First-principles data

* clean W(110), reaction [C2H6N]* + MoO2Br2 → Br* + [C2H6N]MoO2Br* at a full inhibitor layer of bis(dimethylamino)dimethylsilane (bound by SiMe2(NMe2)2 → SiC4H12N* + C2H6N*; 1.3 per nm²), lateral cell area: 1.48 nm²: r2SCAN+rVV10 reacting Mo-N distance at the transition state 3.14 Å, reacting Mo-Br distance at the transition state 3.51 Å, reacting Br-W distance at the transition state 2.61 Å